DFT results

Task: estimate the HSE06-D3(BJ)//r2SCAN+rVV10 with a CCSD(T) cluster correction result for the etch step (*O)3Si(OH) + HF(g) + NH3(g) → (*O)2SiF(OH) + *OH + NH3(g) (HF breaking the Si-O back bond, with NH3 as the proton's relay) on α-quartz SiO2(10-10) with 7.6 vicinal silanols per nm² (in-plane cell area of 1.31 nm²) (remark: r2SCAN+rVV10 missed its lab check on barriers).
Answer: activation barrier (from the adsorbed state) 1.52 eV, transition-state energy (relative to the separated reactants) 0.39 eV and reverse barrier (from the adsorbed products) 0.32 eV

Q: What does DD-PBE0 on r2SCAN+rVV10 geometries give for Sr$_3$Ti$_2$O$_7$ in the Ruddlesden-Popper structure (I4/mmm structure, constrained to the SrRuO$_3$ lattice in the (001) film plane) (remark: not checked against measurements)?
A: The calculated band gap is 3.57 eV.

Q: What does DD-r2SCAN give for interstitial N in β-Ga2O3 in C2/m (net spin 1 μB at charge +2 and 2 μB at charge +1, in a metastable form at charge +2) (remark: such barriers missed their lab check, and real ones can be far lower)?
A: The classical capture barrier from the configuration-coordinate curves (electron capture at charge +2) is 0.79 eV and the Marcus capture barrier (electron capture at charge +2) is 0.45 eV.

Q: What does LC-ωPBE-D3(BJ)/SMD//B3LYP-D4 give for the aqueous cleavage of the Si-C bond of SiF3-CH3 (a cluster model of a low-k organosilicate) by water (helped by ethylenediamine) (3 further explicit waters, etchant at 1 mol/L, associative path) (remark: this method missed its lab check)?
A: The Gibbs energy of the reactant complex relative to the separated reactants (25 °C) is 31.7 kJ/mol, the Gibbs energy of the first intermediate relative to the separated reactants (adduct, 25 °C) is -28.1 kJ/mol, the Gibbs energy of the second transition state relative to the separated reactants (Si-O forms and H transfer, 25 °C) is 18.0 kJ/mol, the Gibbs energy of the second intermediate relative to the separated reactants (adduct, 25 °C) is 14.5 kJ/mol, the Gibbs energy of the third transition state relative to the separated reactants (Si-C breaks and H transfer, 25 °C) is 113.7 kJ/mol and the Gibbs energy of the product complex relative to the separated reactants (25 °C) is -120.4 kJ/mol.

Task: estimate the DFT (PBEsol) result for monolayer SnS in the SnS-type structure (at +4% strain along the zigzag axis with the other axis held, in a form with no polar shift, on the polar form's lattice) (remark: not checked against measurements; the polar form is unstable).
Answer: energy relative to the polar form 5.71 meV per 4-atom cell

Task: estimate the RPBE on r2SCAN+rVV10 geometries result for a polar tetragonal (P4mm) PbTiO$_3$(001) slab between the (001) faces of two short-circuited vanadium electrodes (16 cation planes thick, ending in TiO2 below and PbO above, bcc V strained to fit the film, abrupt single-domain model, at the bottom electrode) (remark: the same calculation in r2SCAN+rVV10 missed its lab check; the electrode is strained by up to 7.9%; carriers spilled into the film in r2SCAN+rVV10, so barriers and fields reflect a pinned band edge, not the interface; sensitive to the k-mesh; includes any change in the interface's bonding).
Answer: change in the electron barrier on polarization switching (pointing away from the electrode minus toward it) 0.25 eV

Task: estimate the optB88-vdW//rev-vdW-DF2 result for CH$_3$N(CH)CCH$_2$ adsorbed on the Al/Co-terminated CoAl(110) surface (remark: the same calculation in rev-vdW-DF2 missed its lab check).
Answer: formation energy (against CH4(g), NH3(g) and H2(g)) 4.27 eV

Q: What does r2SCAN+rVV10 give for Ta on W's site beside a vacancy of Se in free-standing monolayer 2H-WSe2 (remark: not checked against measurements)?
A: The formation energy when neutral (from bcc Ta, bcc W and solid Se) is 2.08 eV.

Task: estimate the HSE06 hybrid DFT result for a vacant oxygen site in cubic Y$_2$O$_3$ (charge +1, spin 1/2, about C1 symmetry, nucleus: Y with 5 O at 2.21 to 2.31 Å, with the most spin).
Answer: net spin on the atom (in its Voronoi cell) 0.219 electrons, net s spin on the atom (in its PAW sphere) 0.012 electrons, net p spin on the atom (in its PAW sphere) 0.041 electrons, net d spin on the atom (in its PAW sphere) 0.039 electrons and net f spin on the atom (in its PAW sphere) 0.003 electrons

Q: What does PBE0-D3(BJ)//ωB97X-D3(BJ) give for the dissociation of HfClBr$_3$ into HfClBr$_2$ and Br in the gas phase (remark: not checked against measurements)?
A: The bond dissociation energy at 0 K is 4.51 eV.

Task: estimate the transition-state theory on optB88-vdW//r2SCAN+rVV10 result for the reaction GeCl4 → GeCl3* + Cl* on amorphous Al2O3 with 7.2 OH per nm² (1.11 nm² cell, gas at 10 Pa) (remark: r2SCAN+rVV10 missed its lab check on sticking probabilities; a lower path may exist; includes a surface proton's move; one patch of a glass that a learned potential made; the saddle may be that of another motion; the slab has a lower form; with estimated vibrations).
Answer: log10 of the rate constant of the reaction from the adsorbed state in s⁻¹ (250 °C) 4.4

Q: What does r2SCAN+rVV10 give for a 180°-twisted (antiparallel) HfSe$_2$ bilayer whose stacking slides from AbC AcB to AbC BaC (strain: -2% biaxial, stacking order: bottom → top, anions: uppercase) (remark: this method missed its lab check)?
A: The width of a shear domain wall (Frenkel-Kontorova model) is 4.77 nm.

Task: estimate the r2SCAN meta-GGA result for a neutral vacant ruthenium site in RuTi in Pm-3m, No. 221 (with pure ruthenium as the reservoir for the removed atom) (remark: not checked against measurements).
Answer: formation energy 2.87 eV

Q: What does transition-state theory on rev-vdW-DF2//r2SCAN+rVV10 give for the reaction O-H* + HfI4 → O-HfI3* + HI at a full inhibitor layer of trimethoxy(propyl)silane (bound by Si(nPr)(OMe)3 + H* → SiC5H13O2* + CH4O; 2.5 per nm²), less one molecule per cell, on a-HfO$_2$ with a surface OH coverage of 6.7 per nm² (10 Pa gas pressure, 1.19 nm² cell) (remark: not checked against measurements; from a constrained structure, not a true saddle; one patch of a glass that a learned potential made; the constraint may raise the top; the true top may be higher; with estimated vibrations)?
A: The Arrhenius activation energy of the reaction from the adsorbed state (250 °C) is 1.04 eV, the log10 of the rate constant of the reaction from the adsorbed state in s⁻¹ (250 °C) is 3.1 and the log10 of the reaction probability per collision (250 °C) is -4.4.

Task: estimate the ωB97M-V/SMD//B3LYP-D4 with 12 explicit outer waters result for aqueous [Ni(S2O3)(H2O)5] (octahedral, triplet, ligand bound by 1 S; ligand, in any protonation state: thiosulfate).
Answer: total intrinsic atomic orbital charge on the outer waters 0.11 e

Q: What does r2SCAN+rVV10 give for OH/H$_2$O-terminated GaN(0001) (3:1, one ligand on every top Ga) after OH-to-F exchange at 5.7 sites/nm² (cell area 1.05 nm²) (remark: the polar slab has an unscreened field; the starting surface has a lower form)?
A: The mean Bader charge before the modification (surface Ga bonded to 1 F of the added atoms) is 1.74 e, the mean Bader charge after the modification (surface Ga bonded to 1 F of the added atoms) is 1.78 e, the mean length of the intact back bonds to N before the modification (surface Ga bonded to 1 F of the added atoms) is 1.943 Å and the mean length of the intact back bonds to N after the modification (surface Ga bonded to 1 F of the added atoms) is 1.939 Å.